Computed values

compound; space group; case; theory; remark; result
ZnNiIrSr; -; film, in (11-20) orientation,, approx. thickness 8 Å, Ru instead of the outermost Ir; HSE06; -; net magnetization 0.35 μB/atom
Zn2Pt3; -; film, in (0001) orientation,, t_film ≈ 11 Å, surface ∥ parent {111}_cubic, outermost Pt → Rh; LDA+SOC; -; calculated band gap 0.00 eV
Al2NbZr3C2; P3m1, no. 156; -; PET-OMAD-S (machine-learned potential); without LO-TO splitting; ω_max(Γ) 603 cm⁻¹
ZnPt5Ta4; P4/mmm, no. 123; -; r2SCAN; -; mean density of states in a window of roughly ±0.2 eV centred on E_F 0.434 states/eV per atom
RhCu5; C2/m; (010) surface, 7.3 Å film; r2SCAN; -; work function 4.72 eV
PoSbBr; P3m1, no. 156; isolated sheet, 1-layer slab; rVV10; -; calculated band gap 1.12 eV
PdSeO3; -; neutral selenium vacancy (V_Se) in a sheet, calculated in a cell of 40 atoms; AM05; doubtful; EA 5.05 eV
cubic PdSe2; -; substitutional yttrium on the palladium site (Y_Pd), substitution level 1/8; r2SCAN; -; "cell length a 6.331 Å; average bond length at the dopant site (6 nearest neighbors) 2.866 Å; ΔV_atom/V_atom 4.613 %"